Computed values

NbS₈TaW₂ (P6̄m2, No. 187), substitutional antimony on the sulfur site (site 2 of 4), 1 out of 24 by HSE06+D3(BJ) -> density of states N(E) averaged over approximately EF ± 0.4 eV 0.425 states/eV per atom
O₂Pb (Pnma, No. 62), substitutional cadmium on the lead site, 12.5% Cd-doped by DFT (r2SCAN) -> density of states N(E) averaged over approximately EF ± 0.4 eV 0.795 states/eV per atom
ZrGeO4 (I41/amd), H substituting for O, 1 in 24 by hybrid DFT (HSE06) -> theoretical width of the largest electronic gap close to EF 3.454 eV, theoretical gap between the highest occupied and lowest unoccupied levels 0.977 eV, M_tot per cell 1 Bohr magnetons, highest spin moment of any atom 0.132 Bohr magnetons
TaNbW2Se8 (P3m1), neutral Se vacancy (site 1 of 8), 36-atom cell by DFT (r2SCAN) -> density of states N(E) averaged over approximately EF ± 0.4 eV 0.291 states/eV per atom
In₄MgN₈Si₂Zn (Amm2, No. 38) by DFT-PBEsol -> harmonic average of the effective mass of holes over crystal directions 1.033 mₑ, MgIn₂SiN₄–ZnIn₂SiN₄ mixing energy (I4̄2m endmembers as reference) 0.750 meV atom⁻¹
Ni7Al3 (C2/m), (010) surface, 3.6 Å film by MACE-MPA-0 (machine-learned potential) -> surface energy γ 2.11 J/m²
B₂BiFO₄ (P3₂, No. 145), substitutional germanium on the boron site (next to 1 F and 3 O), 1 out of 6 by DFT-PBEsol (remark: doubtful: the cell isn't fully relaxed) -> ΔE_sub 4.40 eV
AlCu₂Ti (P4mm, No. 99), neutral titanium monovacancy (site 3 of 3), 48 atoms per supercell by vdW-DF2 -> density of states N(E) averaged over approximately EF ± 0.4 eV 0.570 states/eV per atom
Y3Rh2Sn, (101) film, about 10 Å thick (on the ordered crystal's own axes) by HSEsol -> WF 3.12 eV
C₂HfSb₂Sc₃(112̄0) surface (P3m1, No. 156), d_slab = 6.7 Å by PET-OMat-S (machine-learned potential) -> surface energy γ 1.32 J/m²
OSZn₂(110) surface (I4̄2d, No. 122), d_slab = 8.7 Å by hybrid DFT (HSE06) -> VBM depth below vacuum 6.62 eV
Al₅Ni₄Ru(101) surface (P4/m, No. 83), d_slab = 10.7 Å by hybrid DFT (HSE06) (remark: doubtful: it includes the strain energy of another functional's geometry) -> surface energy γ 2.35 J/m²
Ge₂Pd₃Zr (Pmc2₁, No. 26) by MS0 -> density of states N(E) averaged over approximately EF ± 0.4 eV 0.533 states/eV per atom
ilmenite O₃SnZn, substitutional chromium on the tin site, 1 out of 8 by SOGGA11 -> theoretical gap between the highest occupied and lowest unoccupied levels 0.085 eV
HfSe₂TaTe₂ (P2/m, No. 10) by rVV10 -> incompressibility 35 GPa
Ti3Ni (Cmcm), (001) surface, 8.2 Å film by vdW-DF2 -> WF 4.21 eV
Na₂O₁₂Sc₂Sn₃Ti (R3, No. 146) by DFT (r2SCAN) -> average volume per atom 11.8 Å³/atom
AlAs₂Ga₃P₂ (P4̄m2, No. 115), substitutional tin on the arsenic site, 1 out of 8 by DFT (r2SCAN) -> unit-cell parameter a 3.939 angstrom, c 11.28 angstrom, mean dopant-site bond length (CN = 4) 2.577 angstrom, per-atom volume change ΔV/V0 1.609 %
Bi₂O₇Te₂ (C2/m, No. 12) by hybrid DFT (HSE06) -> unit-cell parameter a 8.078 angstrom, lattice parameter b 8.014 angstrom, c 5.992 angstrom, density 6.800 g cm⁻³, mean nearest-neighbour distance 2.001 angstrom, conventional-cell β 98.66 degrees
Pt6Zn8Al (R-3), (0001) surface, 10.3 Å film by DFT (r2SCAN) -> density of states N(E) averaged over approximately EF ± 0.2 eV 0.384 states/eV per atom
Pd₃Te₂ (Cmcm, No. 63), substitutional platinum on the palladium site (9-fold site), 5.56% Pt-doped by AM05 -> density of states N(E) averaged over approximately EF ± 0.4 eV 0.556 states/eV per atom
SSe₃TaW (P3̄m1, No. 164), substitutional iodine on the selenium site (site 2 of 3), 1 out of 18 by MS-PBEl -> density of states N(E) averaged over approximately EF ± 0.4 eV 0.318 states/eV per atom
orthorhombic Co₂Si, substitutional gold on the cobalt site (site 2 of 2), 1 out of 16 by r2SCAN+rVV10 -> density of states N(E) averaged over approximately EF ± 0.4 eV 0.554 states/eV per atom, spin polarization near EF -29.81 %, M_tot per cell 11.36 Bohr magnetons, highest spin moment of any atom 1.222 Bohr magnetons
Al₄HfIr₅(110) surface (P4/mmm, No. 123), d_slab = 8.4 Å by DFT-PBEsol -> density of states N(E) averaged over approximately EF ± 0.2 eV 0.608 states/eV per atom